an isolated pair of neutral Zn and I atoms (lowest electronic state found, relative to the separate atoms) was studied in scalar-relativistic PBE0 (remark: not checked against measurements), where its interatomic potential at 2.2 Å equals -0.964 eV and its interatomic potential at 2.4 Å equals -1.422 eV.

Within DD-PBE0 on HSE06 geometries, the V$_{\mathrm{O}}$-V$_{\mathrm{O}}$ associate in A-type lanthana (charge -2, spin 1, on the O site with 6 La at a mean 2.73 Å and the O site with 4 La at a mean 2.39 Å, about Cs symmetry, nucleus: La with 7 O at 2.35 to 2.80 Å, 5.36 Å from the atom with the most spin, mean of 2 alike) is found to have a net spin within the atom's Voronoi cell of 0.025 electrons.

Within HSE06 on r2SCAN geometries, the β polymorph of Ga$_{2}$O$_{3}$ (C2/m) with 9.5×10²⁰ tin atoms per cm³ in place of 2.5% of its gallium atoms (neutral dopant in a periodic supercell, site coordinated by 6 O, undoped r2SCAN lattice parameters, without SOC) (remark: not checked against measurements) is found to have an rms electron–impurity matrix element times supercell volume at momentum transfer 0.67 Å⁻¹, 1.19 eV from the band edge of 100 eV Å³.

the formation of CH$_{3}$CH(CH$_{3}$)CH$_{3}$* and Rh(PF$_{3}$)$_{2}$* from Rh(CH$_{3}$CH(CH$_{2}$)CH$_{3}$)(PF$_{3}$)$_{2}$* and H* on the Al/Rh-terminated (110) facet of RhAl was studied in harmonic transition-state theory on optB88-vdW//rev-vdW-DF2 (remark: the same calculation in rev-vdW-DF2 missed its lab check on barriers), where its lg(k$_{f}$/s⁻¹) at 200 °C, site-normalised, unit coverages equals 9.3, its lg(k$_{f}$/s⁻¹) at 300 °C, site-normalised, unit coverages equals 10.0, its lg(k$_{f}$/s⁻¹) at 400 °C, site-normalised, unit coverages equals 10.4 and its log10 of the backward rate constant in site⁻¹ s⁻¹ at 300 °C and unit coverages equals 1.9.